Relaxed structures from a DFT study of these cases:
- Zn in place of one Si atom in the top plane of the Si-terminated ZrSi2(021) surface; axes c < a < b
- Zn in place of one Si atom 0.4 Å below the Si-terminated ZrSi2(021) surface; axes c < a < b
- Zn in place of one Si atom 5.3 Å below the Si-terminated ZrSi2(021) surface; axes c < a < b
- Zn in place of one Si atom 5.6 Å below the Si-terminated ZrSi2(021) surface; axes c < a < b

They can include metastable forms, forms that only their symmetry keeps from distorting, and reference structures, such as a clean host or a free molecule. Many lattices were held, and may come from another functional. Learned potentials proposed many of the starting structures, and made any amorphous part.

A slab (31 Si, 1 Zn and 16 Zr atoms), relaxed in rev-vdW-DF2 with the first 16 atoms held:
48
Lattice="8.4584 0 0 -1.6152 7.2137 0 0 0 25.7" pbc="T T F"
Si 7.926 1.775 5.5
Si 7.119 5.381 5.5
Si 4.59 1.028 5.852
Si 3.782 4.634 5.852
Zr 1.922 0.43 6.544
Zr 1.115 4.037 6.544
Zr 6.049 3.248 6.8
Zr 5.241 6.855 6.8
Si 3.381 2.651 7.493
Si 2.574 6.258 7.493
Si 0.045 1.904 7.844
Si -0.763 5.511 7.844
Si 6.331 1.417 8.789
Si 5.524 5.024 8.789
Si 2.995 0.67 9.141
Si 2.187 4.277 9.141
Zr 0.327 0.073 9.842
Zr -0.48 3.681 9.843
Zr 4.461 2.893 10.141
Zr 3.655 6.501 10.14
Si 1.799 2.3 10.801
Si 0.994 5.905 10.801
Si 6.896 1.546 11.129
Si 6.081 5.151 11.132
Si 4.753 1.066 12.122
Si 3.927 4.669 12.126
Si 1.395 0.314 12.46
Si 0.593 3.922 12.461
Zr 6.383 3.323 13.111
Zr 5.571 6.935 13.114
Zr 2.874 2.522 13.431
Zr 2.057 6.163 13.431
Si 0.203 1.935 14.091
Si -0.611 5.556 14.083
Si 5.362 1.206 14.485
Si 4.582 4.815 14.467
Si 2.412 4.326 15.395
Si 3.276 0.744 15.546
Si 7.427 3.554 15.793
Si 6.632 7.175 15.809
Zr 4.754 3.004 16.418
Zr 3.965 6.533 16.412
Zr 1.256 2.207 16.662
Zr 0.479 5.766 16.653
Si 7.089 1.59 17.297
Si 6.342 5.208 17.287
Si 2.636 4.376 17.747
Zn 3.156 0.709 18.21

A slab (31 Si, 1 Zn and 16 Zr atoms), relaxed in rev-vdW-DF2 with the first 16 atoms held:
48
Lattice="8.4584 0 0 -1.6152 7.2137 0 0 0 25.7" pbc="T T F"
Si 7.926 1.775 5.5
Si 7.119 5.381 5.5
Si 4.59 1.028 5.852
Si 3.782 4.634 5.852
Zr 1.922 0.43 6.544
Zr 1.115 4.037 6.544
Zr 6.049 3.248 6.8
Zr 5.241 6.855 6.8
Si 3.381 2.651 7.493
Si 2.574 6.258 7.493
Si 0.045 1.904 7.844
Si -0.763 5.511 7.844
Si 6.331 1.417 8.789
Si 5.524 5.024 8.789
Si 2.995 0.67 9.141
Si 2.187 4.277 9.141
Zr 0.326 0.073 9.845
Zr -0.479 3.682 9.849
Zr 4.462 2.894 10.139
Zr 3.656 6.501 10.14
Si 1.802 2.298 10.797
Si 0.994 5.909 10.797
Si 6.895 1.55 11.133
Si 6.081 5.147 11.137
Si 4.747 1.067 12.111
Si 3.917 4.665 12.113
Si 1.396 0.315 12.46
Si 0.6 3.923 12.456
Zr 6.385 3.323 13.134
Zr 5.565 6.935 13.112
Zr 2.884 2.518 13.433
Zr 2.062 6.172 13.43
Si 0.215 1.949 14.078
Si -0.593 5.551 14.075
Si 4.55 4.809 14.445
Si 5.323 1.196 14.477
Si 2.398 4.327 15.386
Si 3.282 0.742 15.614
Si 6.615 7.174 15.704
Si 7.444 3.555 15.834
Zr 4.748 3.004 16.414
Zr 3.966 6.532 16.412
Zr 1.266 2.197 16.642
Zr 0.477 5.778 16.635
Si 7.048 1.572 17.294
Si 6.287 5.211 17.256
Si 2.63 4.373 17.73
Zn 0.462 0.112 18.383

A slab (31 Si, 1 Zn and 16 Zr atoms), relaxed in rev-vdW-DF2 with the first 16 atoms held:
48
Lattice="8.4584 0 0 -1.6152 7.2137 0 0 0 25.7" pbc="T T F"
Si 7.926 1.775 5.5
Si 7.119 5.381 5.5
Si 4.59 1.028 5.852
Si 3.782 4.634 5.852
Zr 1.922 0.43 6.544
Zr 1.115 4.037 6.544
Zr 6.049 3.248 6.8
Zr 5.241 6.855 6.8
Si 3.381 2.651 7.493
Si 2.574 6.258 7.493
Si 0.045 1.904 7.844
Si -0.763 5.511 7.844
Si 6.331 1.417 8.789
Si 5.524 5.024 8.789
Si 2.995 0.67 9.141
Si 2.187 4.277 9.141
Zr 0.322 0.072 9.845
Zr -0.485 3.679 9.844
Zr 4.457 2.891 10.141
Zr 3.654 6.501 10.138
Si 1.794 2.293 10.796
Si 0.986 5.904 10.798
Si 6.902 1.546 11.135
Si 6.088 5.151 11.138
Si 4.773 1.069 12.137
Si 3.942 4.671 12.118
Si 1.394 0.311 12.447
Si 0.588 3.921 12.445
Zr 6.387 3.323 13.122
Zr 5.577 6.933 13.126
Zr 2.865 2.53 13.404
Zr 2.065 6.15 13.392
Si 0.192 1.935 14.117
Si -0.601 5.55 14.096
Si 5.371 1.206 14.511
Si 4.555 4.808 14.458
Si 3.207 0.708 15.401
Si 2.362 4.326 15.373
Si 7.451 3.619 15.807
Si 6.655 7.107 15.81
Zr 4.655 3.011 16.417
Zr 3.879 6.474 16.426
Zr 1.33 2.175 16.617
Zr 0.472 5.798 16.676
Zn 6.958 1.562 17.157
Si 6.318 5.19 17.347
Si 3.492 0.786 17.735
Si 2.604 4.362 17.715

A slab (31 Si, 1 Zn and 16 Zr atoms), relaxed in rev-vdW-DF2 with the first 16 atoms held:
48
Lattice="8.4584 0 0 -1.6152 7.2137 0 0 0 25.7" pbc="T T F"
Si 7.926 1.775 5.5
Si 7.119 5.381 5.5
Si 4.59 1.028 5.852
Si 3.782 4.634 5.852
Zr 1.922 0.43 6.544
Zr 1.115 4.037 6.544
Zr 6.049 3.248 6.8
Zr 5.241 6.855 6.8
Si 3.381 2.651 7.493
Si 2.574 6.258 7.493
Si 0.045 1.904 7.844
Si -0.763 5.511 7.844
Si 6.331 1.417 8.789
Si 5.524 5.024 8.789
Si 2.995 0.67 9.141
Si 2.187 4.277 9.141
Zr 0.311 0.071 9.784
Zr -0.495 3.676 9.832
Zr 4.461 2.894 10.13
Zr 3.657 6.5 10.132
Si 1.791 2.298 10.795
Si 0.984 5.901 10.797
Si 6.914 1.519 11.153
Si 6.126 5.192 11.155
Si 4.699 1.053 12.126
Si 3.962 4.676 12.121
Zn 1.374 0.31 12.439
Si 0.564 3.914 12.452
Zr 6.352 3.315 13.114
Zr 5.495 6.918 13.153
Zr 2.861 2.587 13.428
Zr 2.075 6.096 13.43
Si 0.174 1.928 14.08
Si -0.636 5.543 14.079
Si 5.324 1.205 14.499
Si 4.53 4.793 14.503
Si 3.134 0.706 15.363
Si 2.371 4.317 15.435
Si 7.407 3.553 15.761
Si 6.581 7.159 15.809
Zr 4.685 2.941 16.476
Zr 3.868 6.558 16.462
Zr 1.244 2.174 16.687
Zr 0.436 5.776 16.685
Si 7.097 1.605 17.318
Si 6.298 5.177 17.31
Si 3.391 0.758 17.713
Si 2.594 4.372 17.769

A slab (31 Si, 1 Zn and 16 Zr atoms), relaxed in rev-vdW-DF2 with the first 16 atoms held:
48
Lattice="8.4584 0 0 -1.6152 7.2137 0 0 0 25.7" pbc="T T F"
Si 7.926 1.775 5.5
Si 7.119 5.381 5.5
Si 4.59 1.028 5.852
Si 3.782 4.634 5.852
Zr 1.922 0.43 6.544
Zr 1.115 4.037 6.544
Zr 6.049 3.248 6.8
Zr 5.241 6.855 6.8
Si 3.381 2.651 7.493
Si 2.574 6.258 7.493
Si 0.045 1.904 7.844
Si -0.763 5.511 7.844
Si 6.331 1.417 8.789
Si 5.524 5.024 8.789
Si 2.995 0.67 9.141
Si 2.187 4.277 9.141
Zr -0.496 3.671 9.85
Zr 0.319 0.078 9.854
Zr 4.457 2.927 10.109
Zr 3.665 6.469 10.108
Si 1.805 2.294 10.819
Si 0.995 5.913 10.819
Si 6.803 1.523 11.136
Si 6.078 5.153 11.143
Zn 4.63 1.039 12.099
Si 3.931 4.67 12.153
Si 1.366 0.315 12.474
Si 0.545 3.907 12.466
Zr 6.341 3.327 13.136
Zr 5.539 6.916 13.141
Zr 2.804 2.56 13.468
Zr 2.009 6.098 13.468
Si 0.151 1.931 14.103
Si -0.658 5.535 14.095
Si 5.267 1.182 14.456
Si 4.538 4.807 14.533
Si 3.159 0.709 15.437
Si 2.362 4.32 15.451
Si 7.374 3.546 15.82
Si 6.567 7.158 15.822
Zr 4.674 2.932 16.484
Zr 3.861 6.564 16.486
Zr 1.234 2.17 16.699
Zr 0.42 5.779 16.693
Si 7.086 1.587 17.327
Si 6.274 5.19 17.331
Si 3.373 0.754 17.78
Si 2.574 4.37 17.78
